Calculated properties

1. clean Rh(111), surface Rh atom (bonded to 9 Rh, and to Zn of the adsorbate; level with the adsorbate-free surface's top heavy atom; one of 3 alike) beside reacted ZnEt2 (split into C2H5Zn (on Rh) and C2H5 (on Rh)), coverage 1.01 per nm²: r2SCAN ΔSCF on r2SCAN+rVV10 geometries (remark: its lab check passed, but had no case like this; other products may be lower) core-level Rh 3d5/2 binding energy (from the Fermi level, calibrated to one measured line) 306.81 eV, core-level Rh 3d5/2 binding-energy shift (relative to the substrate's own line) -0.41 eV, initial-state part of the Rh 3d5/2 shift (relative to the substrate's own line) -0.48 eV, final-state (screening) part of the Rh 3d5/2 shift (relative to the substrate's own line) 0.07 eV
2. reaction [Ba(H2O)9]²⁺ + C2H6O7P2²⁻ ⇌ [Ba(C2H6O7P2)(H2O)6] + 3 H2O in aqueous solution, ligand, in any protonation state: 1-hydroxyethane-1,1-diphosphonate: ωB97M-V/SMD//B3LYP-D4 with no outer waters (remark: this method missed its lab check; the method's mean absolute error on like measurements is 8.1 log units) log10 of the binding constant at 25 °C 9.1, standard Gibbs energy of reaction at 25 °C -52.1 kJ/mol
3. extra Mg atom in PSG with P:Si = 1:8, Fermi level at mid-gap: DD-PBE0 on r2SCAN geometries (remark: not checked against measurements; the glass is a bond-switching model; no lower charge was tried) most stable charge state 2 e
4. the gas-phase abstraction Ni(tmeda)Cl2 + H → Ni(tmeda)Cl + HCl, tmeda: tetramethylethylenediamine: ωB97X-D3(BJ) Hirshfeld charge on the Ni in the first product -0.02 e, H-Cl distance (new bond in the second product) 1.28 Å, H-Cl Mayer bond order (new bond in the second product) 0.99
5. amorphous InGaZnO4 (cooled at 270 K/ps), O atom (bonded to 1 In, 1 Ga and 1 Zn; 3.64 Å from the defect) at an O vacancy (charge 0; the missing O was bonded to 2 In and 1 Zn; nearest metals Zn at 1.7 Å, In at 1.9 Å, In at 2.4 Å, Zn at 2.9 Å and Zn at 3.1 Å): LAK on r2SCAN geometries (remark: such values missed their lab check; a learned potential made the glass; the sign means little, as η is near 1) quadrupole coupling C_Q of ¹⁷O 4.27 MHz
6. In_Ge in free-standing puckered monolayer GeSe: HSE06 (remark: such sites, shapes and spins missed their lab check) net spin moment (charge -1) 0.0 μB, distance from the In atom to its nearest neighbour, Se (charge -1) 2.97 Å, Bader charge of the In atom (charge -1) 0.58 e
7. an N vacancy near the interface of Si3N4 on the polar faces of GaN, 5.3 Å into the amorphous Si3N4 from interface 2, the N face, (000-1), of GaN against Si3N4, at a site bonded to 3 Si, Fermi level at the VBM of GaN, against N2 molecules: r2SCAN (remark: one site in one model; not checked against measurements) formation energy (charge 0) 3.04 eV, formation energy (charge -1) 5.14 eV
8. amorphous phase of In-Ga-Zn-O with 2:1:2 cation stoichiometry, O atom (bonded to 3 In and 1 Zn; to 2 In and 1 Zn without the defect; 2.45 Å from the defect) at interstitial H (charge -1; as H on metal; nearest metals In at 1.9 Å, In at 2.0 Å, Zn at 3.1 Å, Zn at 3.2 Å and In at 3.3 Å): r2SCAN (remark: not checked against measurements; a learned potential made the glass; the structure isn't a minimum in HSE06; usually not the lowest form at this charge; without the cell's charged background, about 0.2 eV higher per unit of positive charge; with the core hole its sign may differ) initial-state O 1s binding-energy shift (relative to its element's mean in the defect-free film) -0.56 eV, initial-state O 1s binding-energy shift (relative to the same atom without the defect) 0.08 eV
9. the reaction SiCl3N(CH3)2* → SiCl2N(CH3)2* + Cl* on Si-terminated PtSi(011) (axes b < a < c): r2SCAN+rVV10//rev-vdW-DF2 (remark: not checked against measurements) reaction energy (each species adsorbed separately) -1.68 eV
10. hydroxylated (0001) surface of α-quartz SiO2 (geminal silanols, 9.7 OH/nm²), ordered monolayer of the silanetriol C12H28O3Si (O-H* + R-Si(OH)3 → O-Si(OH)2R* + H2O, R = dodecyl), 4.87 molecules per nm², 1 per cell: optB88-vdW on rev-vdW-DF2 geometries (remark: not checked against measurements; the silanes aren't cross-linked; includes a rearrangement of the surface) reaction energy per molecule (from the uncoated surface and the gas, negative if favourable) -1.94 eV
11. reaction 31 Mo(s) + Mo(PhEt)2(g) → 16 Mo2C(s) + 10 H2(g), PhEt: ethylbenzene: rev-vdW-DF2 (remark: this method missed its lab check, putting depositions too far uphill) electronic reaction energy -8.81 eV, reaction free energy with each gas at 1 bar (200 °C) -16.41 eV, reaction free energy with each gas at 1 bar (300 °C) -17.45 eV, reaction free energy with each gas at 1 bar (400 °C) -18.54 eV
12. gaseous Ge(NHMe)4, name: tetrakis(methylamino)germane: ωB97M-V//ωB97X-D3(BJ) N 2p share of the orbital emptied by vertical ionization 85 %, H 1s share of the orbital emptied by vertical ionization 11 %, root-mean-square radius of the orbital emptied by vertical ionization 2.1 Å